First-principles data

[r2SCAN ΔSCF on r2SCAN+rVV10 geometries] (101) surface of α-cristobalite SiO2 with a single-silanol density of 4.9 nm⁻², surface O atom (bonded to Si, and to Si of the adsorbate; 0.4 Å below the adsorbate-free surface's top heavy atom) beside the adsorbed product of the step O-H* + SiMe3Cl → O-SiMe2Cl* + CH4, coverage 0.61 per nm² (remark: its lab check passed, but had no case like this; the product may have lower forms): core-level O 1s binding energy (from the vacuum level of the adsorbate-free surface, calibrated to one measured line) = 537.96 eV, core-level O 1s binding-energy shift (relative to the substrate's own line) = -0.01 eV, initial-state part of the O 1s shift (relative to the substrate's own line) = 0.09 eV, final-state (screening) part of the O 1s shift (relative to the substrate's own line) = -0.10 eV
[r2SCAN ΔSCF on r2SCAN+rVV10 geometries] clean amorphous Al2O3, surface O atom (bonded to H and 2 Al; level with the adsorbate-free surface's top heavy atom) beside reacted H2S (split into SH (on Al) and H (on O)), coverage 0.90 per nm² (remark: its lab check passed, but had no case like this; one small patch, and a learned potential made the glass; other products may be lower): core-level O 1s binding energy (from the vacuum level of the adsorbate-free surface, calibrated to one measured line) = 538.90 eV, core-level O 1s binding-energy shift (relative to the substrate's own line) = 2.03 eV, initial-state part of the O 1s shift (relative to the substrate's own line) = 1.20 eV, final-state (screening) part of the O 1s shift (relative to the substrate's own line) = 0.83 eV
[HSE06 ΔSCF on r2SCAN+rVV10 geometries] hydroxylated (-111) face of monoclinic-phase HfO2 bearing 2.3 terminal and 2.3 bridging OH groups per square nanometer, O atom (in C5HF6O2; bonded to C, and to Hf of the surface; one of 2 alike) of reacted hexafluoroacetylacetone (enol) (split into C5HF6O2 (on Hf) and H (on O)), coverage 0.76 per nm² (remark: its lab check passed, but had no case like this; other products may be lower): core-level O 1s binding energy (from the vacuum level of the adsorbate-free surface, calibrated to one measured line) = 537.18 eV, core-level O 1s binding-energy shift (relative to the substrate's own line) = 1.98 eV